r2SCAN run on Au5InSb in P4/mmm finished: partial DOS of Au 5d states at E_F per eV and Au atom = 0.095, partial DOS of In 5s states at E_F per eV and In atom = 0.14, partial DOS of In 5p states at E_F per eV and In atom = 0.34, partial DOS of Sb 5s states at E_F per eV and Sb atom = 0.042, partial DOS of Sb 5p states at E_F per eV and Sb atom = 0.58
r2SCAN run on MgNiZn in I4mm finished: partial DOS of Ni 3d states at E_F per eV and Ni atom = 0.66, partial DOS of Zn 3d states at E_F per eV and Zn atom = 0.007